## oxygen interstitial in low-density a-InGaZnO4 with a density of 5.53 g cm⁻³, at a site where it rests at charge 0 as a peroxide ion, with O bonded to Ga at 1.87 Å, Zn at 1.95 Å, and O bonded to Zn at 1.96 Å, Zn at 2.19 Å
DD-PBE0 results
remark: a learned potential made the glass; not checked against measurements, and a related check on crystals missed; a single hole may be bound too weakly; one site in one model; includes a lasting rearrangement of the glass
(0/-) acceptor level below the conduction band: 1.91 eV
acceptor ionization energy (0/-): 1.81 eV

## a shorted capacitor of polar (Pca21) HfO2 (001) between W(110) electrodes, 8 cation planes thick, bcc W strained to fit the film, abrupt single-domain model, polarization counted from cubic fluorite, with 1/2 N added for each outermost cation at its top interface, polarized toward the top interface
PBEsol with a finer k-mesh on r2SCAN+rVV10 geometries results
remark: the same calculation in HSE06 missed its lab check
E_C − E_F at the interface that the polarisation points away from: 1.55 eV
n-type Schottky barrier with polarisation pointing towards the interface: 1.72 eV
p-type Schottky barrier with polarisation pointing away from the interface: 2.85 eV
p-type SBH (polarization into the interface): 2.68 eV

## hydrogen-terminated silicon (110) with one Si-H bond per top-layer atom, etch step (*Si)(*SiH)2SiI + HI(g) → (*Si)(*SiH)SiI2 + *SiH2 (HI breaking the Si-Si chain bond), 1.25 nm² cell
r2SCAN+rVV10 results
remark: this method missed its lab check on barriers; no saddle was found
E_act (adsorbed reactants → TS): 1.92 eV

## polar orthorhombic (Pca21) Hf0.25Zr0.75O2 with La on 6.25% of the cation sites and compensating vacancies on 1.56% of the O sites, stress-free, one quasi-random Zr23Hf7La2O63 cell, single domain, axis 1 the long one and 3 along the polarization as counted from fluorite
DFT-r2SCAN results
remark: not checked against measurements
C11: 326 GPa
C22: 354 GPa
C33: 359 GPa
C23: 120 GPa
C13: 100 GPa
C12: 126 GPa

## reaction 11/3 Ni2Al3(s) + Ni(acac)2(g) → 4/3 Al2O3(s) + 25/3 NiAl(s) + 13/2 C(s) + 7/2 CH4(g), acac: acetylacetonate
rev-vdW-DF2 results
remark: this method missed its lab check, putting depositions too far uphill
electronic contribution to the reaction energy: -15.95 eV
ΔG at 200 °C with each gas at 1 bar: -17.18 eV
ΔG at 300 °C with each gas at 1 bar: -17.38 eV
ΔG at 400 °C with each gas at 1 bar: -17.56 eV

## GeO2 in the amorphous state, one HF molecule, at one cell's lowest site, centred 2.54 Å from the nearest atom of the undisturbed glass, closest contact H to O 1.59 Å
PBE0-D3(BJ) on r2SCAN+rVV10 geometries results
remark: not checked against measurements; a learned potential made the glass
solution energy (relative to the free gas, negative if bound): -0.44 eV

## interfacial Ge in the Mo(110)/Ti-TiN(111) coincidence interface (Ti-terminated TiN), one solute atom per 0.98 nm², matched at 14:13 surface cells, rotated by 0.8°, TiN strained by 0.2% and -2.7%
DFT-r2SCAN results
remark: not checked against measurements; an idealized interface, with no sites tried inside the TiN
min E_seg vs. substitutional solute in bulk Mo (E_seg < 0: segregation favored): -0.63 eV

## bare Ta(110), surface Ta atom (bonded to 10 Ta, and to C and F of the adsorbate; 0.1 Å above the adsorbate-free surface's top heavy atom; one of 3 alike) beside reacted hexafluorobutadiene (split into 4 × F (on Ta) and C4F2 (on Ta)), coverage 0.81 per nm²
RPBE ΔSCF on r2SCAN+rVV10 geometries results
remark: its lab check passed, but had no case like this; other products may be lower
Ta 4f7/2 binding energy (referenced to the Fermi level, calibrated to one measured line): 22.25 eV
E_B(Ta 4f7/2) − E_B(substrate Ta 4f7/2): 0.69 eV

## NH2/NH-terminated β-Si3N4(0001) (6.0 NH2 nm⁻², 6.0 NH nm⁻²), band of the N-H stretch of hydrogen-bonded NH bonded to two Si (one mode per cell) at the reacting site after the step Ru(chd)(CO)3 → Ru(chd)(CO)2* + CO (chd = 1,3-cyclohexadiene), 1.5 nm² cell
DFT-PBEsol results
remark: the product may have lower forms
mean internuclear distance r of the bonds taking part in the stretch: 1.027 Å

## gas-phase abstraction pathway from Ti(CH3)Cl3 + CH3 to Ti(CH2)Cl3 + CH4
ωB97M-V//ωB97X-D3(BJ) results
remark: this method missed its lab check on activation energies
298 K activation enthalpy for the doublet channel measured from the separated-reactant asymptote: 35.9 kJ mol⁻¹

## Tl-doped InGaZnO4 (R3m, 25% of Zn sites substituted, 3.1×10²¹ cm⁻³), crystal with Ga and Zn in separate layers, periodic array of neutral dopants, at the undoped r2SCAN lattice, no spin-orbit coupling
TASK on r2SCAN geometries results
remark: not checked against measurements; its carriers are neither clearly free nor bound
mean energy of the majority-spin Tl s level in the conduction band (above the valence band edge): 2.96 eV
bottom of the majority-spin Tl s level in the conduction band (above the valence band edge): 2.23 eV
top of the majority-spin Tl s level in the conduction band (above the valence band edge): 3.24 eV
filling of the majority-spin Tl s level in the conduction band: 72 %
share on Tl of the majority-spin Tl s level in the conduction band: 38 %

## 4H-SiC (P63mc), C on Si's site next to Cl on C's site, on the hexagonal site of C and the quasi-cubic site of Si, net spin 1 μB at charge 0 and 0 μB at charge -1
r2SCAN + one-dimensional multiphonon theory with HSE06 coupling results
remark: the same atoms are lower as another defect; depends on the cell's size; such values missed their lab check badly, and real capture can be far faster
electron trapping cross-section at 300 K, direct multiphonon mechanism, trap charge 0 before capture: 2.9e-15 cm²

## HF2⁻-mediated Ti–O bond scission in the TiO2 model cluster Ti(OH)2F-OTi(OH)3 in water, 3 further explicit waters, etchant at 1 mol/L, a path on which the metal first binds the new group
ωB97M-V/SMD//B3LYP-D4 results
remark: this method missed its lab check; the metal has fewer neighbors than in many solids, so may react far more easily than its film; the metal may hold too few waters; ωB97M-V's barriers on metals are below measured ones; forms with a further bridge, which can be much lower, were left out
Gibbs free energy barrier at 25 °C (largest rise from the reactants or any preceding minimum): 54.1 kJ mol⁻¹
log10 of the pseudo-first-order Eyring rate constant per bond in s⁻¹ at 25 °C and 1 mol/L etchant: 3.3

## wurtzite AlN (P63mc), C on Al's site, net spin 0 μB at charge +1 and 1 μB at charge 0
DFT-HSE06 results
(+/0) donor level above the valence band: 3.91 eV
donor ionization energy (+/0): 1.69 eV

## amorphous SiO2 with 4.1 OH groups/nm², surface O atom (bonded to H and Si, and to Hf of the adsorbate; donating an H bond to O; 0.4 Å below the adsorbate-free surface's top heavy atom) beside intact adsorbed Hf(OiPr)4, coverage 0.34 per nm²
PBEsol ΔSCF on r2SCAN+rVV10 geometries results
remark: its lab check passed, but had no case like this; one small patch, and a learned potential made the glass; the surface is metastable, as it has a lower form; at best metastable, as a reacted form is lower
O 1s core ionization energy (relative to the vacuum level of the surface with no adsorbate, calibrated using one experimental peak): 538.32 eV
E_B(O 1s) − E_B(substrate O 1s): 0.16 eV

## polar orthorhombic (Pca21) Hf0.5Zr0.5O2 with Y on 9.38% of the cation sites and V on 9.38% of the cation sites, stress-free, one quasi-random Hf13Zr13Y3V3O64 cell, single domain, axis 1 the long one and 3 along the polarization as counted from fluorite
DFT-PBEsol results
remark: not checked against measurements; the polar phase is strongly distorted; uncertain, as one strain is very soft
piezoelectric charge coefficient (d31): -41.7 pm/V
piezoelectric charge coefficient (d32): -16.7 pm/V
piezoelectric charge coefficient (d15): -165.1 pm/V
piezoelectric charge coefficient (d24): 1.5 pm/V

## Pb2ZrTiO6 (R3m), Sc substitutional on Ti (Sc_Ti)
DFT-HSE06 results
remark: this charge state isn't settled
nearest-neighbour Sc–O distance, charge state +3: 2.01 Å
off-center distance of the Sc dopant, charge state +3: 0.23 Å
nearest-neighbour Sc–O distance, charge state -1: 2.04 Å
off-center distance of the Sc dopant, charge state -1: 0.06 Å

## GaN (F-43m), in tension along [110], other stresses relaxed
DFT-r2SCAN results
transverse strain perpendicular to the loading direction and to [001] at 15% tensile strain: 1.5 %
transverse strain perpendicular to the loading direction and to [001] at 17.5% tensile strain: 1.8 %
transverse strain perpendicular to the loading direction and to [001] at 20% tensile strain: 2.0 %
transverse strain perpendicular to the loading direction and to [001] at 22.5% tensile strain: 2.0 %
transverse strain perpendicular to the loading direction and to [001] at 25% tensile strain: 2.0 %
transverse strain perpendicular to the loading direction and to [001] at 27.5% tensile strain: 1.8 %

## elementary step CH3NC* → CH2NC* + H* on δ-phase Ni2Si(100) in the b < a < c axis setting (Ni termination) with Si pre-adsorbed at 15.3 per nm², 1.05 nm² cell
r2SCAN+rVV10//rev-vdW-DF2 results
remark: the same calculation in rev-vdW-DF2 missed its lab check on clean surfaces' barriers; the barrier may be too high, as the path starts above the reactants' lowest state; the surface itself rearranges
E_TS − E_IS, with the adsorbed reactant as initial state: 1.37 eV
reverse barrier referenced to the products adsorbed separately: 1.27 eV
E_TS(covered) − E_TS(clean), both relative to the gas phase: 0.76 eV

## ZnO(10-10) (wurtzite), bare then modified, O ⟶ 2 F at 6.0 nm⁻², recoil ejection of ZnF from the surface, kick along the outward normal to the group ZnF as a whole with ligands that it shared with its neighbours, which has 1 Zn-O, 2 Zn-F and 1 F-Zn bonds to the surface and whose Zn lies 0.75 Å below the highest atom, 1.34 nm² cell at 0 K, one trajectory after a recoil of 12.09 eV, the departing fragment being the kicked atoms with any ligands that hung on them, less any that have broken away
r2SCAN molecular dynamics results
remark: may be off, as the trajectory didn't conserve energy well
height gained by the departing fragment at t = 95.9 fs: 3.52 Å
height gained by the departing fragment at t = 121.77 fs: 4.03 Å
height gained by the departing fragment at t = 156.18 fs: 4.53 Å

## In-Ga-Zn oxide (amorphous, 2:3:1 metal atomic ratio), O atom (bonded to 1 In, 2 Ga and 1 Zn; 3.44 Å from the defect) at interstitial H (charge -1; as H on metal; nearest metals Zn at 1.6 Å, Ga at 1.7 Å, Ga at 3.2 Å, Ga at 3.5 Å and Zn at 3.6 Å)
HSE06 on r2SCAN geometries results
remark: such values missed their lab check; a learned potential made the glass; usually not the lowest form at this charge
¹⁷O quadrupole coupling constant (C_Q): 5.07 MHz

## OH-containing amorphous SiO2 (OH/Si molar ratio 1/6, cell composition Si36O75H6), reaction Si-O + H2S → Si-SH + H-O of one molecule with one Si-O bond, at one 1.63 Å bond picked for a low transition state, with the attacked Si bonded to 4 O, and the leaving O to 2 Si at an angle of 136° to the bond, at the transition state
r2SCAN+rVV10 results
remark: the glass is a bond-switching model
wavenumber of the imaginary mode with the remaining glass immobilised: 810 cm-1
internuclear distance r between the attacked silicon and the leaving oxygen: 1.83 Å
Si–S_mol distance at the attacked Si: 2.35 Å
d(S_molecule–H_transferred): 1.54 Å
distance between the leaving O and the transferred H: 1.31 Å

## amorphous ternary oxide containing indium and gallium in a mole ratio of 1 to 1, Ga atom (bonded to 4 O at 1.81 to 1.88 Å) (the higher in coupling of 2 such), defect-free, quenched sample 7
LAK on r2SCAN geometries results
remark: such values missed their lab check; a learned potential made the glass
⁷¹Ga NMR quadrupolar coupling parameter C_Q: 19.1 MHz

## gaseous Rh(NH2)4F2
ωB97X-D3(BJ) results
remark: spin-contaminated
permanent dipole moment: 1.48 D